* wet chemical oxidation of the Si-Ge bond in SiGe (cluster model SiH3-GeH3) by ClO⁻ in water, extra explicit H2O: 3, etchant: 1 mol/L, mechanism: one-step oxidation: PBE0-D3(BJ)/SMD//B3LYP-D4 (remark: this method missed its lab check; only the oxidant's O transfer was searched, and its Cl transfer may be much faster; ωB97M-V's barriers for Ge and SiGe are far above those from measured etch rates) Gibbs free energy barrier at 25 °C (largest rise from the reactants or any preceding minimum) 54.0 kJ mol⁻¹, log10 k (Eyring, per bond, k in s⁻¹, 25 °C, 1 M etchant) 3.3
* uncoated wurtzite-phase ZnO (10-10), ordered monolayer of the carboxylic acid C13H23F3O2 (R-COOH → RCOO* + H*, R = 12,12,12-trifluorododecyl, H* on a surface anion), grafting density 2.98 molecules/nm², 1 per simulation cell: rev-vdW-DF2 (remark: this kind of calculation missed its lab check; such tilts were far too large) θ_tilt of the chains (vs surface normal) 55 degrees
* Ru in Fm-3m, cleavage on the (311) plane, cut between atomic planes 1.14 Å apart: DFT (r2SCAN) (remark: r2SCAN probably overstates the clean faces' magnetism) energy per unit area to pull the two half-crystals rigidly apart by 1.4 Å 4.419 J/m2, energy per unit area to pull the two half-crystals rigidly apart by 1.9 Å 5.441 J/m2, energy per unit area to pull the two half-crystals rigidly apart by 2.6 Å 6.210 J/m2, energy per unit area to pull the two half-crystals rigidly apart by 3.6 Å 6.602 J/m2, energy per unit area to pull the two halves far apart without relaxation 6.734 J/m2
* Re in #194, C bound to a monovacancy: RPBE on rescaled r2SCAN geometries (remark: not checked against measurements) log₁₀ cv for 50% C trapping at 100 °C (cv in vacancies per host atom) -8.4, log₁₀ cv for 50% C trapping at 400 °C (cv in vacancies per host atom) -5.1, log₁₀ cv for 50% C trapping at 800 °C (cv in vacancies per host atom) -3.6
* zinc-blende SiGe in F-43m, Ir on Si's site, an ordered alloy, charge 0, spin 1/2, about C3v symmetry, nucleus: Si with 4 Ge at 2.40 Å, 7.93 Å from the atom with the most spin, mean of 3 alike: DD-PBE0 on HSE06 geometries (remark: rough, as it's sensitive to the k-mesh; the isotropic part lacks core polarization) ²⁹Si isotropic hyperfine coupling constant -4.64 MHz, ²⁹Si anisotropic hyperfine parameter b (with A∥ = a + 2b) -1.13 MHz
* monoclinic HfO2, W at an interstitial site, spin-polarized, total moment 1 μB at charge state +5 and 0 μB at charge state +4: hybrid DFT (HSE06) (remark: the spin is unsure; an unsure charge correction; the host also self-traps holes; such barriers missed their lab check, and real ones can be far lower) classical hole trapping barrier from configuration-coordinate potential energy curves, defect charge +4 before capture 0.33 eV, Marcus hole-capture barrier, q = +4 0.31 eV
* SiH2I adsorbed on Si-terminated CoSi2(111) precovered with 6.3 CH2CHCH2 per nm², 1.12 nm² cell: optB88-vdW//rev-vdW-DF2 (remark: the same calculation in rev-vdW-DF2 missed its lab check on clean surfaces; the surface itself rearranges; the layer rearranges into a higher form than its reference, and a lower one may exist; the search may have missed a lower arrangement of the layer) formation energy (gas-phase references: SiH4, HI, H2) 0.21 eV, change in adsorbate binding energy from the clean surface (positive = weakened, negative = strengthened) 1.97 eV
* zinc-blende ZnS(110) with one H2S per top-layer Zn, one third dissociated to SH + H, C atom (in C2H5Zn; bonded to 3 H and C) of the adsorbed product of the step S-H* + ZnEt2 → S-ZnEt* + C2H6, coverage 0.82 × 10¹⁴ cm⁻²: HSE06 ΔSCF on r2SCAN+rVV10 geometries (remark: not checked against measurements; the surface is metastable, as it has a lower form; the product may have lower forms) C 1s BE shift relative to C bonded to 3 H and C in isolated gas-phase DEZ -1.61 eV
* Pt, V_{Pt}-mediated Sn_{Pt} diffusion, path: the lowest for long-range travel: RPBE (remark: the same calculation in PBEsol missed its lab check) volume of migration, defined as +∂Em/∂p 2.9 Å^3, dE_m/dε for in-plane biaxial strain, (111) plane (ε > 0 in tension, min. over orientations) -58 meV/%, strain derivative of the migration barrier for biaxial strain in the (111) plane (tensile positive), maximum over orientations -3 meV/%, minimum strain derivative of the migration barrier over orientations, uniaxial stress along [100] (tensile strain positive) -89 meV/%, maximum strain derivative of the migration barrier over orientations, uniaxial stress along [100] (tensile strain positive) 46 meV/%
* GaAs (gallium arsenide), B replacing Ga complexed with As on the Ga site, charge +2, atom: Ga with 4 As at 2.43 to 2.50 Å, 3.9 Å from the defect: DFT (r2SCAN) ground-state partial charge on gallium from Bader analysis 0.66 e, defect-induced change in the Bader charge on gallium -0.01 e
* amorphous Zn2SiO4, reaction Si-O + CH3OH → Si-OCH3 + H-O of one molecule with one Si-O bond, at one 1.66 Å bond picked for a low transition state and for a low product, with the attacked Si bonded to 4 O, and the leaving O to 1 Si and 2 Zn at angles of 125° and 130° to the bond, before the molecule comes: r2SCAN+rVV10 (remark: a learned potential made the glass) QTAIM charge of the attacked Si center 3.22 e, leaving O Bader charge -1.47 e
* α-cristobalite SiO2(101) surface with 4.9 single silanol groups per nm², band of the skeletal bend at N bonded to two C, Hf and Mg (mixed with the Hf-N stretch of N bonded to two C, Hf and Mg; one mode per cell) at the reacting site after the step Mg-O-H* + Hf(NMe2)4 → Mg-O-Hf(NMe2)3* + HNMe2 (earlier: MgCp2 binds at O-H and loses Cp as CpH, then H2O replaces the grafted group's Cp with OH, releasing CpH), 1.6 nm² supercell: rev-vdW-DF2 (remark: not checked against measurements; the product may have lower forms) IR intensity per cell with the field normal to the surface 4.7 km/mol
* ZrSi2 in Cmcm, P migration by the interstitial mechanism, at rest P takes a site of Si and pushes that atom out: PBEsol on rescaled r2SCAN geometries (remark: not checked against measurements; a lower path may have been missed) migration barrier for 3D diffusion without ZPE correction 2.69 eV, Em for 3D diffusion (incl. r2SCAN ZPE) 2.70 eV
* SiO2 on Si0.75Ge0.25(001) strained to Si, Si atom (bonded to 3 Si at 2.35 to 2.41 Å and 1 Ge at 2.58 Å; 3.6 Å from the defect's centre; 7.7 Å into the Si0.75Ge0.25 from the interface) at a Ge vacancy (charge 0; 7.7 Å into the Si0.75Ge0.25 from the interface) in a stack: r2SCAN ΔSCF on HSE06 geometries (remark: atoms' shifts narrowly missed their lab check; one small model of the interface; the alloy is an ordered stand-in; the frozen core made Si's shifts 12% too large in test molecules) ΔEB(Si 2p) relative to the same atom in the defect-free system 0.07 eV
* Si in #227, substitutional Cu on the Si site at the 30° Shockley partial dislocation, Burgers vector 1/6⟨112⟩, line along ⟨110⟩, glide plane (111), core structure: glide set, with its core atoms paired along the line, one defect per 15.4 Å of line: DFT (r2SCAN) (remark: this method missed its lab check) dislocation binding energy for a Fermi level 0.14 eV above the valence band maximum, positive if attractive 1.22 eV, dislocation binding energy for a Fermi level 0.73 eV above the valence band maximum, positive if attractive 1.32 eV
* Ni at the Σ13 (510)[001] symmetric tilt grain boundary in fcc Cu, one solute atom per 0.98 nm²: DFT (r2SCAN) (remark: this method missed its lab check) lowest segregation energy, referenced to a substitutional site in bulk Cu (negative values favour segregation) 0.01 eV
* periodic bulk crystal of LaCl3 in P63/m, etch reaction LaCl3(s) + N2H4(g) → LaCl3(N2H4)(g): rev-vdW-DF2//r2SCAN+rVV10 (remark: only r2SCAN+rVV10 has a lab check's verdict) overall energy of reaction per atom etched 1.93 eV
* V_O near the a-ZrO2/a-SiO2 interface, within a-ZrO2, 4.0 Å beyond interface 2, first shell of 3 Zr: hybrid DFT (HSE06) (remark: one site in one model) integrated spin density in charge state +2 0.00 μB, shortest Zr-Zr distance across the vacancy in charge state +2 3.30 Å
* reaction Co(tmeda)Cl2* → Co(tmeda)Cl* + Cl* on Co/Si-terminated CoSi(100) precovered with 3.8 I per nm², 1.56 nm² cell, tmeda: tetramethylethylenediamine: optB88-vdW//rev-vdW-DF2 (remark: the same calculation in rev-vdW-DF2 missed its lab check on clean surfaces' barriers; the search may have missed a lower arrangement of the layer) reaction barrier measured from the adsorbed reactant 0.41 eV
* alpha-phase Al2O3 with a clean exposed (1-102) plane, ordered monolayer of the sulfonic acid C8H18O3S (R-SO3H → RSO3* + H*, R = octyl, H* on a surface anion), grafting density 4.11 molecules/nm², 1 per simulation cell: rev-vdW-DF2 (remark: this kind of calculation missed its lab check) film thickness from the topmost atom of the uncoated substrate to the topmost atom of the monolayer, ignoring hydrogen 10.1 Å
* β-Si3N4(0001) with 6.0 NH2/nm² and 6.0 NH/nm², band of the Ru-C stretch of CH bonded to two C and Ru (2 modes per cell) at the reacting site after the step N-H* + RuCp2 → N-Ru(C5H5)* + CpH, 1.5 nm² supercell: HSE06-D3(BJ) (remark: not checked against measurements; the product may have lower forms; less sure, as it couples to atoms that were held) IR intensity per cell with the field normal to the surface 6.3 km/mol
* Co in Fm-3m, Ti-C pair (Ti on Co's site and interstitial C), 108-site supercell, 2.05 Å apart, sharing 4 host neighbours, C beside 5 Co: DFT (r2SCAN) change in relaxation volume upon pair formation 1.2 Å^3, largest displacement among the host lattice atoms 0.20 Å, Bader charge on Ti 1.38 e, d_min(Ti-Co) 2.48 Å, offset Δr(Ti) from the lattice site 0.14 Å, Bader charge on C -1.10 e
* wet chemical oxidation of the Ge-Sn bond in GeSn (cluster model GeF3-SnH3) by HO2⁻ in water, 3 extra explicit H2O, [etchant] = 1 M, multistep oxidation pathway: ωB97M-V/SMD//B3LYP-D4 (remark: this method missed its lab check; probably too high, as this functional overestimates saddles with a long O-O bond) Gibbs energy of the fifth transition state relative to the separated reactants (Ge-O forms, O-O breaks and H transfer, 25 °C) 31.6 kJ/mol
* gaseous GeF2(OH)2, name: difluorodihydroxygermane: binary-encounter-Bethe (BEB) theory on G0W0 levels//ωB97X-D3(BJ) (remark: not checked against measurements) total cross section for ionization by electron impact at 200 eV 7.63 Å², total cross section for ionization by electron impact at 500 eV 4.89 Å², total cross section for ionization by electron impact at 1000 eV 3.08 Å²
* non-crystalline In-Ga oxide of metal composition In:Ga = 2:1, O atom (bonded to 2 In and 1 Ga; to 3 In and 1 Ga without the defect; 2.10 Å from the defect) at an O vacancy (charge +2; the missing O was bonded to 3 In and 1 Ga; nearest metals Ga at 1.8 Å, In at 2.1 Å, In at 2.1 Å, In at 2.6 Å and Ga at 3.8 Å): DFT (r2SCAN) (remark: not checked against measurements; a learned potential made the glass; includes a lasting rearrangement of the glass; without the cell's charged background, about 0.2 eV higher per unit of positive charge; with the core hole its sign may differ) initial-state O 1s core-level shift (CLS) from the mean O binding energy in the defect-free film -0.02 eV, ΔEB(O 1s, initial state) with respect to the same site in the defect-free cell -0.01 eV
* amorphous InGaZnO4 quenched at 3 K/ps, Zn atom (bonded to 4 O and 1 H; to 4 O without the defect; 1.89 Å from the defect) at an O vacancy holding one H (charge -1; as H on metal; the missing O was bonded to 2 Ga and 2 Zn; nearest metals Ga at 1.6 Å, Zn at 1.7 Å, Zn at 2.0 Å, Ga at 2.5 Å and Zn at 3.4 Å): DFT (r2SCAN) (remark: not checked against measurements; a learned potential made the glass; it may ionize in a larger cell; metals trap two of the electrons, and in HSE06 such forms are almost never as stable as charge +1; without the cell's charged background, about 0.2 eV higher per unit of positive charge; with the core hole its sign may differ) initial-state Zn 1s core-level shift (CLS) from the mean Zn binding energy in the defect-free film -0.18 eV, ΔEB(Zn 1s, initial state) with respect to the same site in the defect-free cell 0.13 eV
* the gas-phase dissociation Ni(OH)(iPr-amd)⁺ → Ni(iPr-amd) + OH⁺, iPr-amd: N,N'-diisopropylacetamidinato: ωB97M-V//ωB97X-D3(BJ) (remark: not checked against measurements; a ground state's spin is unsure) E_diss at 0 K 9.54 eV
* an O vacancy with added NH near the interface of amorphous HfO2 on monolayer WS2, 1.1 Å into the amorphous HfO2 from interface 1: r2SCAN+rVV10 (remark: one site in one model; not checked against measurements) NH-radical binding energy (bound if >0), q = +1 before and after binding 4.61 eV
* AlH(CH3)2* → AlH(CH3)* + CH3* step on a mixed Al/Ni-terminated NiAl(110) slab carrying 7.5 co-adsorbed CH3 per nm² beforehand, 0.94 nm² surface supercell: RPBE//rev-vdW-DF2 (remark: this method puts whole depositions too far uphill; the layer rearranges into a lower form than its reference; an adsorbed state may be short-lived) energy of reaction with all species adsorbed separately -0.28 eV
* isolated Rh atom dissolved interstitially in a-C:H (H atomic fraction 36%), q = +1, ensemble mean over amorphous models, lowest-energy site in each: DFT (r2SCAN) (remark: the glass is a bond-switching model) Bader charge of Rh 0.45 e, total magnetisation 1 μB
* Mo occupying Ru sites at the coincidence-lattice interface of RuAl(110) against Si-terminated SiC(111) of the 3C polytype, on the most strongly compressed Ru site, 1.64 nm²/solute, 13:20 matched surface cells, rotated 16.1°, SiC strained by 0.8%/-1.3%: DFT (r2SCAN) (remark: not checked against measurements; an idealized interface, with no sites tried inside the SiC; the host has moments that may be an artifact) segregation energy E_seg (zero: solute substituting in bulk RuAl, negative: bound) 0.24 eV
* rhombohedral LaAlO3 in R-3c, Ca on La's site next to Ca on La's site, in its lowest form at each charge: hybrid DFT (HSE06) (remark: rough, as the host's stress is far from linear; the supercell may bias an open shell's anisotropy; not checked against measurements) algebraically smallest eigenvalue of Pij, the elastic dipole tensor, in the -1 charge state with EF at the valence-band edge (positive if the crystal expands) -10.8 eV, median eigenvalue of Pij for q = -1 and EF = Ev (positive = lattice expansion) -2.7 eV, largest eigenvalue of the defect force-dipole tensor at charge -1, with the Fermi level at the valence band edge (positive when the defect expands the lattice) -0.1 eV